{"compound": "transition state 1 of the WO2(OH)-OWO2OH + HF2⁻ reaction in water (W–O scission, cluster model of WO3)", "system": "1 further explicit water, etchant at 1 mol/L, a path on which the metal first binds the new group; at this point: W-F forms and H transfer", "method": "ωB97M-V/SMD//B3LYP-D4", "remark": "the vibrations don't confirm a saddle", "Wiberg bond order (WBO) of the tungsten–oxygen bond to the leaving group": 0.65, "IAO charge on the central W atom [e]": 2.07, "IAO partial charge of the leaving oxygen atom [e]": -0.83, "W-F WBO (bond being formed)": 0.07}